r2SCAN + Landauer transport gives P at the Σ5 (210)[001] symmetric tilt grain boundary in fcc Cu (substituting for Cu, 3.5 solute atoms per nm²) (remark: this method missed its lab check on pure metals' clean boundaries; the solute changed the boundary's structure; may not be converged) a RA_doped − RA_clean of 0.401 fΩ m², an area-normalized resistance of 0.543 fΩ m², a mean electron reflection probability of 38.6 % and an area-normalised Landauer conductance, G/A of 0.7109 ×10¹⁵ S/m².
r2SCAN + Landauer transport predicts that high-Σ asymmetric grain boundary in fcc Rh (Σ75, 52.2°, planes (3 4̄ 0)/(2 1̄1 10)) with interstitial C (site ranked 73 of 141 from the most stable by a learned potential, 0.92 solute atoms per nm²) (remark: this method missed its lab check on pure metals' clean boundaries) has a RA_doped − RA_clean of 0.013 fΩ m², an area-normalized resistance of 0.427 fΩ m², a mean electron reflectance with the (3 4̄ 0) grain as the incident side of 50.1 %, a mean electron reflectance with the (2 1̄1 10) grain as the incident side of 49.6 % and an area-normalised Landauer conductance, G/A of 1.167 ×10¹⁵ S/m².
PBEsol + Landauer transport predicts that P substituting for Al at the Σ3 (111)[1-10] symmetric tilt grain boundary in CsCl-type RuAl (6.49 solute atoms per nm²) (remark: the same calculation in r2SCAN missed its lab check on pure metals' clean boundaries; may not be converged) has a RA_doped − RA_clean of 0.18 fΩ m², an area-normalized resistance of 1.68 fΩ m², a mean electron reflection probability of 69.9 % and an area-normalised Landauer conductance, G/A of 0.4164 ×10¹⁵ S/m².
LAK + Landauer transport gives Ti at the Σ5 (310)[001] symmetric tilt grain boundary in fcc Al (substituting for Al, 3.96 solute atoms per nm²) (remark: the same calculation in r2SCAN missed its lab check on pure metals' clean boundaries; the solute hardly binds there; the solute's site lies off the boundary plane; the solute changed the boundary's structure; may not be converged) a RA_doped − RA_clean of 0.498 fΩ m², an area-normalized resistance of 0.848 fΩ m², a mean electron reflection probability of 54.5 % and an area-normalised Landauer conductance, G/A of 0.6421 ×10¹⁵ S/m².
PBEsol + Landauer transport gives Ru_Ni substitution at the Σ3 (112)[11̄0] STGB in CsCl-type NiAl (2.49 solute atoms per nm²) (remark: the same calculation in r2SCAN missed its lab check on pure metals' clean boundaries; may not be converged) a RA_doped − RA_clean of 0.177 fΩ m², an area-normalized resistance of 0.457 fΩ m², a mean electron reflection probability of 32.5 % and an area-normalised Landauer conductance, G/A of 0.7095 ×10¹⁵ S/m².
r2SCAN + Landauer transport predicts that Cl at the Σ3 (110) twist grain boundary in bcc Mo (substituting for Mo, 1.19 solute atoms per nm²) (remark: this method missed its lab check on pure metals' clean boundaries; may not be converged) has a RA_doped − RA_clean of 0.215 fΩ m², an area-normalized resistance of 0.975 fΩ m², a mean electron reflection probability of 53.0 % and an area-normalised Landauer conductance, G/A of 0.5435 ×10¹⁵ S/m².
LAK + Landauer transport gives C incorporated interstitially at a (101) twin boundary (TB) in MnP-type NiSi (0.99 solute atoms per nm²) (remark: the same calculation in r2SCAN missed its lab check on pure metals' clean boundaries; a lower structure may exist; may not be converged) a RA_doped − RA_clean of -0.36 fΩ m², an area-normalized resistance of 1.39 fΩ m², a mean electron reflection probability of 46.2 % and an area-normalised Landauer conductance, G/A of 0.3322 ×10¹⁵ S/m².
LAK + Landauer transport gives an O atom in an interstitial site of the asymmetric 64° (8 9̄ 1 12)/(3 2 5̄ 1̄8) GB in hcp Ru (site ranked 134 of 159 from the most stable by a learned potential, 0.8 solute atoms per nm²) (remark: the same calculation in r2SCAN missed its lab check on pure metals' clean boundaries) a RA_doped − RA_clean of 0.070 fΩ m², an area-normalized resistance of 0.769 fΩ m², a mean electron reflectance with the (8 9̄ 1 12) grain as the incident side of 56.2 %, a mean electron reflectance with the (3 2 5̄ 1̄8) grain as the incident side of 58.0 % and an area-normalised Landauer conductance, G/A of 0.7428 ×10¹⁵ S/m².
LAK + Landauer transport predicts that substitutional S on Sc sites at the Σ5 (310)[001] STGB in L1₂ Al₃Sc (1.89 solute atoms per nm²) (remark: the same calculation in r2SCAN missed its lab check on pure metals' clean boundaries; may not be converged) has a RA_doped − RA_clean of 0.42 fΩ m², an area-normalized resistance of 2.23 fΩ m², a mean electron reflection probability of 56.2 % and an area-normalised Landauer conductance, G/A of 0.2526 ×10¹⁵ S/m².
LAK + Landauer transport predicts that a symmetric [11̄0] tilt grain boundary on the (112) plane of C11b MoSi₂ containing Zn in place of Mo (4.89 solute atoms per nm²) (remark: the same calculation in r2SCAN missed its lab check on pure metals' clean boundaries; the solute changed the boundary's structure; the functionals differ widely on the added resistance; may not be converged; sensitive to the cell, as the crystal has few channels) has a RA_doped − RA_clean of -1.7 fΩ m², an area-normalized resistance of 14.7 fΩ m², a mean electron reflection probability of 63.1 % and an area-normalised Landauer conductance, G/A of 0.04301 ×10¹⁵ S/m².
PBEsol + Landauer transport predicts that nickel at the symmetric [1̄11] tilt boundary Σ7 (321) of bcc tungsten (substituting for W, 5.32 solute atoms per nm²) (remark: the same calculation in r2SCAN missed its lab check on pure metals' clean boundaries; the solute changed the boundary's structure; may not be converged) has a RA_doped − RA_clean of 0.29 fΩ m², an area-normalized resistance of 1.39 fΩ m², a mean electron reflection probability of 55.9 % and an area-normalised Landauer conductance, G/A of 0.4026 ×10¹⁵ S/m².
PBEsol + Landauer transport predicts that Zn substituting for Co at the Σ11 (113)[1-10] symmetric tilt grain boundary in fluorite CoSi2 (1.07 solute atoms per nm²) (remark: the same calculation in r2SCAN missed its lab check on pure metals' clean boundaries; may not be converged) has a RA_doped − RA_clean of 0.37 fΩ m², an area-normalized resistance of 2.25 fΩ m², a mean electron reflection probability of 64.5 % and an area-normalised Landauer conductance, G/A of 0.2874 ×10¹⁵ S/m².
PBEsol + Landauer transport gives S at the Σ5 (210)[001] symmetric tilt grain boundary in fcc Ir (substituting for Ir, 3.03 solute atoms per nm²) (remark: the same calculation in r2SCAN missed its lab check on pure metals' clean boundaries; the solute changed the boundary's structure; may not be converged) a RA_doped − RA_clean of 0.324 fΩ m², an area-normalized resistance of 0.772 fΩ m², a mean electron reflection probability of 61.4 % and an area-normalised Landauer conductance, G/A of 0.7955 ×10¹⁵ S/m².